Simulation summary

Formula & Symmetry & Method & Remark & Result \\
\hline
KAuTe & P6$_{3}$/mmc & r2SCAN + SOC & The undoped crystal's own electrons and holes change the coefficient by 10 μV/K or more up to 10²⁰ per cm³ at 300 K, up to 10²⁰ at 600 K and up to 10²⁰ at 900 K, and the second set's often at heavier doping and lower temperature too. Those values, of which some even have their sign reversed, hang on the overlap, and on giving electrons and holes the same relaxation time. r2SCAN can close a real gap & undoped conductivity over relaxation time (c, 600 K) 0.18 ×10¹⁸ per Ω m s \\
CeCrOSe$_{2}$ & C2/m & r2SCAN & - & mean Bader charge (Ce) 2.00 e; mean Bader charge (Cr) 1.33 e; mean Bader charge (O) -1.31 e; mean Bader charge (Se) -1.01 e \\